gaseous ZnCl(OtBu) (name: (tert-butoxo)chlorozinc) was studied in binary-encounter-Bethe (BEB) theory on G0W0 levels//ωB97X-D3(BJ) (remark: not checked against measurements), where its total electron-impact ionization cross section at 100 eV equals 18.7 Å², its total electron-impact ionization cross section at 200 eV equals 15.5 Å², its total electron-impact ionization cross section at 500 eV equals 9.52 Å² and its total electron-impact ionization cross section at 1000 eV equals 5.93 Å².
Within binary-encounter-Bethe (BEB) theory on G0W0 levels//ωB97X-D3(BJ), gaseous Ga(SH)3 (name: tris(sulfanyl)gallium) (remark: not checked against measurements) is found to have a total electron-impact ionization cross section at 100 eV of 14.4 Å², a total electron-impact ionization cross section at 200 eV of 11.1 Å², a total electron-impact ionization cross section at 500 eV of 6.47 Å² and a total electron-impact ionization cross section at 1000 eV of 3.96 Å².
gaseous MoO3 (name: molybdenum trioxide) was studied in binary-encounter-Bethe (BEB) theory on G0W0 levels//ωB97X-D3(BJ) (remark: not checked against measurements), where its total electron-impact ionization cross section at 100 eV equals 9.26 Å², its total electron-impact ionization cross section at 200 eV equals 7.96 Å², its total electron-impact ionization cross section at 500 eV equals 4.99 Å² and its total electron-impact ionization cross section at 1000 eV equals 3.11 Å².
gaseous TaF5(NMe3) (name: pentafluoro(trimethylamine)tantalum) was studied in binary-encounter-Bethe (BEB) theory on G0W0 levels//ωB97X-D3(BJ) (remark: not checked against measurements), where its total electron-impact ionization cross section at 100 eV equals 19.9 Å², its total electron-impact ionization cross section at 200 eV equals 17.4 Å², its total electron-impact ionization cross section at 500 eV equals 11.0 Å² and its total electron-impact ionization cross section at 1000 eV equals 6.90 Å².
Within binary-encounter-Bethe (BEB) theory on G0W0 levels//ωB97X-D3(BJ), gaseous SiCl3(NCO) (name: trichloro(isocyanato)silane) (remark: not checked against measurements) is found to have a total electron-impact ionization cross section at 100 eV of 16.0 Å², a total electron-impact ionization cross section at 200 eV of 12.8 Å², a total electron-impact ionization cross section at 500 eV of 7.50 Å² and a total electron-impact ionization cross section at 1000 eV of 4.54 Å².
gaseous Ge(OH)(hfac) (name: (hexafluoroacetylacetonato)(hydroxo)germanium) was studied in binary-encounter-Bethe (BEB) theory on G0W0 levels//ωB97X-D3(BJ) (remark: not checked against measurements), where its total electron-impact ionization cross section at 100 eV equals 22.9 Å², its total electron-impact ionization cross section at 200 eV equals 20.2 Å², its total electron-impact ionization cross section at 500 eV equals 12.9 Å² and its total electron-impact ionization cross section at 1000 eV equals 8.13 Å².
gaseous C3F6 (name: hexafluoropropene) was studied in binary-encounter-Bethe (BEB) theory on G0W0 levels//ωB97X-D3(BJ) (remark: not checked against measurements), where its total electron-impact ionization cross section at 100 eV equals 11.3 Å², its total electron-impact ionization cross section at 200 eV equals 10.5 Å², its total electron-impact ionization cross section at 500 eV equals 6.99 Å² and its total electron-impact ionization cross section at 1000 eV equals 4.47 Å².
gaseous SiH3(OiPr) (name: isopropoxysilane) was studied in binary-encounter-Bethe (BEB) theory on G0W0 levels//ωB97X-D3(BJ) (remark: not checked against measurements), where its total electron-impact ionization cross section at 100 eV equals 14.1 Å², its total electron-impact ionization cross section at 200 eV equals 11.1 Å², its total electron-impact ionization cross section at 500 eV equals 6.50 Å² and its total electron-impact ionization cross section at 1000 eV equals 3.93 Å².
gaseous GaMe2(OSiH3) (name: dimethyl(siloxo)gallium) was studied in binary-encounter-Bethe (BEB) theory on G0W0 levels//ωB97X-D3(BJ) (remark: not checked against measurements), where its total electron-impact ionization cross section at 100 eV equals 14.9 Å², its total electron-impact ionization cross section at 200 eV equals 12.0 Å², its total electron-impact ionization cross section at 500 eV equals 7.28 Å² and its total electron-impact ionization cross section at 1000 eV equals 4.51 Å².